formula & symmetry & functional & real permittivity ε′ at 633 nm & imaginary relative permittivity (2nk) at 633 nm \\
\hline
Ga$_2$Au$_3$Ag & C2/c, monoclinic & r²SCAN & -19 & 25 \\
Ga$_2$PdNiLa & P4/nmm, tetragonal & r²SCAN & -7.7 & 14 \\
Cu$_3$Ba$_2$P$_4$ & Ibam, orthorhombic & r²SCAN & 12 & 9.6 \\
Ti$_3$HfN$_2$ & Amm2, orthorhombic & r²SCAN & 4.8 & 18 \\
Y3Pt4Al2 & C2/m & r²SCAN & -4.5 & 12 \\
Au$_{10}$Pd$_2$La & Fmmm, orthorhombic & r²SCAN & -5.1 & 18 \\
Zn$_5$PdMg$_6$ & P2/m, monoclinic & r²SCAN & -30 & 16 \\
ZnNiCo$_2$N & P4/mmm, tetragonal & r²SCAN & 2.9 & 20 \\
InSrGe & P6$_3$/mmc, hexagonal & r²SCAN & 9.7 & 16 \\
Ni$_5$LaSi$_2$ & Immm, orthorhombic & r²SCAN & -6.8 & 18 \\
CaAg2Sn & Pmmn & r²SCAN & -9.9 & 27 \\
W$_5$Ta$_4$ & P$\bar{3}$m1, trigonal & r²SCAN & -0.46 & 23 \\
Mo$_2$Sc$_5$C$_7$ & Cmmm, orthorhombic & r²SCAN & 9.6 & 14 \\
Pt$_3$Rh$_2$Ru$_4$ & C2/m, monoclinic & r²SCAN & -33 & 40 \\
CuMg$_4$Y & Pmma, orthorhombic & r²SCAN & -17 & 20 \\
cubic antiperovskite ZnNi$_3$N & - & r²SCAN & 1.3 & 13 \\
Ga$_3$Co$_2$V & P4/mmm, tetragonal & r²SCAN & -4.4 & 26 \\
Zn$_{11}$AuBa & C2/m, monoclinic & r²SCAN & -19 & 28 \\
VBaN$_3$ & P2$_1$/m, monoclinic & r²SCAN & 5.3 & 9.3 \\
CaSbTe2 & P4/mmm & r2SCAN+rVV10 & -5.3 & 6.7 \\
Nb14WIr & Cmmm & r²SCAN & -6.5 & 26 \\
Hf$_{6}$AlSn & P4/mmm & r²SCAN & -3.2 & 21 \\
LaPtAl6 & P4/mmm & r²SCAN & 1.6 & 23 \\
ScHf2Zr7 & Immm & r²SCAN & -0.95 & 24 \\